| compound | space group | case | method | remark | result | experimental value |
|---|---|---|---|---|---|---|
| orthorhombic Ta2O5 | Pmm2 | - | GGA-PBEsol | - | orientationally averaged effective hole mass (harmonic average) 1.855 m_e | - |
| trigonal ScIn2GaN4 | P3m1 | - | WC | - | orientationally averaged effective hole mass (harmonic average) 0.630 m_e | - |
| cubic ordered ZnSe0.25S0.75 | P-43m | - | PBEsol+D3(BJ) | - | orientationally averaged effective hole mass (harmonic average) 0.318 m_e | - |
| monoclinic Lu4InNbO10 | Cc | - | r²SCAN | doubtful | orientationally averaged effective hole mass (harmonic average) 7.684 m_e | - |
| orthorhombic SrMgF4 | Cmc21 | (001) in-plane biaxial strain of +1% | GGA-PBE | doubtful | orientationally averaged effective hole mass (harmonic average) 8.751 m_e | - |
| tetragonal HfSnO4 | P4/nbm | - | GGA-PBEsol | doubtful | orientationally averaged effective hole mass (harmonic average) 1.714 m_e | - |
| Mg3SeTe2 | P3m1 | - | GGA-PBEsol | - | orientationally averaged effective hole mass (harmonic average) 0.437 m_e; VRH shear modulus G 12.51 GPa; Young's modulus (Voigt–Reuss–Hill average) 33.92 GPa; stiffness matrix element C11 59.52 GPa; stiffness matrix element C12 30.31 GPa | - |
| tetragonal Ba2ScNbO6 | P4/mmm | biaxially strained by -3% in the (001) plane, cell otherwise fixed | GGA-PBEsol | doubtful | orientationally averaged effective hole mass (harmonic average) 1.566 m_e | - |
| hexagonal TiC | P63mc | - | r²SCAN | - | orientationally averaged effective hole mass (harmonic average) 0.278 m_e | - |
| tetragonal Pb2HfTiO6 | P4mm | (100) in-plane biaxial strain of -0.75% | PBEsol+U | - | orientationally averaged effective hole mass (harmonic average) 0.524 m_e; strain energy per atom 1.075 meV atom⁻¹; mean in-plane stress (negative in compression) -1.763 GPa | - |
| tetragonal HfZrC2O8 | I-4m2 | under 1.5 GPa pressure | vdW-DF-cx | - | orientationally averaged effective hole mass (harmonic average) 2.078 m_e | - |
| GeHfO4 | Cmmm | - | r²SCAN | - | orientationally averaged effective hole mass (harmonic average) 1.661 m_e | - |
| tetragonal ordered Ge0.5Si0.5S2 | I-4 | - | RPBE | - | orientationally averaged effective hole mass (harmonic average) 1.617 m_e | - |
| trigonal LuScO3 | P3m1 | - | LDA | - | orientationally averaged effective hole mass (harmonic average) 0.766 m_e | - |
| monoclinic ordered Ga0.5Al0.5As | Cm | - | revPBE+D3 | - | orientationally averaged effective hole mass (harmonic average) 0.189 m_e | - |
| pyrochlore AgTaO3 | Fd-3m | - | GGA-PBE | - | orientationally averaged effective hole mass (harmonic average) 1.114 m_e | - |
| cubic Rb2AgBiCl6 | Fm-3m | - | r²SCAN | - | orientationally averaged effective hole mass (harmonic average) 0.420 m_e | - |
| monoclinic GaAlS3 | Cc | (001) in-plane biaxial strain of +0.75% | GLLB-SC | doubtful | orientationally averaged effective hole mass (harmonic average) 1.189 m_e | - |
| 3C-SiC | F-43m | +3% uniaxial strain along [110] | LDA (VWN) | - | orientationally averaged effective hole mass (harmonic average) 0.497 m_e | unstrained SiC (3C, F-43m): hole mass 0.45 m_e |
| Li3PS4 | I-42m | +2% uniaxial strain along [110] | RPBE+D3 | doubtful | orientationally averaged effective hole mass (harmonic average) 1.231 m_e | - |
| monoclinic BaPO3 | P21/c | uniaxial strain ∥ [100]: -1.5% | GGA-PBE | - | orientationally averaged effective hole mass (harmonic average) 3.247 m_e; strain energy per atom 0.469 meV atom⁻¹; uniaxial tensile stress (negative in compression) -0.546 GPa | - |
| tetragonal Pb2ZrTiO6 | I4/m | (001) in-plane biaxial strain of +1.5% | GGA-PBE | - | orientationally averaged effective hole mass (harmonic average) 0.683 m_e; strain energy per atom 4.751 meV atom⁻¹; mean in-plane stress (negative in compression) 3.765 GPa | - |
| cubic Sr2ZrPbO6 | Fm-3m | - | r²SCAN | doubtful | orientationally averaged effective hole mass (harmonic average) 1.299 m_e | - |
| hexagonal Bi2GaInS6 | P-6m2 | uniaxial strain ∥ [0001]: +3% | GGA-PBEsol | - | orientationally averaged effective hole mass (harmonic average) 0.632 m_e; strain energy per atom 3.437 meV atom⁻¹; uniaxial tensile stress (negative in compression) 1.599 GPa | - |